At the r²SCAN level, InAl₂P₃ in #12 (at 1.5 GPa) (remark: doubtful) shows a mean electron effective mass of 0.24 m_e.
According to MACE-MPA-0 (machine-learned potential), Hf₅Ru₄Co in #123 has a formation energy of -0.7 eV/atom.
According to LDA, Li₃BiSe₄ in #139 has a density of states within about 0.2 eV of the Fermi level of 0.890 states/eV per atom.
According to GGA-PBEsol, Na₂Cu₂CaBi₂ in #166 has a formation energy of -0.3 eV/atom.